Formula & Symmetry & System & Functional & Remark & Result \\
\hline
Hg3Cd2S3Se2 & #44 & - & DFT-HSE06 & - & calculated E_g (direct) 0.722 eV \\
Ga2AuPd2 & #127 & (1 0 0) surface, 3.6 Å thin film & DFT-r2SCAN & - & average DOS within approximately ±0.2 eV of the Fermi level 0.535 states/eV per atom \\
Zn2SrGeSi & #107 & neutral Ge antisite on the Si site (Ge_Si), vs. pure elements, 25 atoms/cell & DFT-r2SCAN & - & defect formation energy -0.15 eV \\
Pt14MoNb & #123 & neutral vacant Pt site (Va_Pt) (site 5 of 5), vs. pure elements, 32 atoms/cell & DFT-HSE06 & doubtful: it includes the strain energy of another functional's geometry & defect formation energy 1.60 eV \\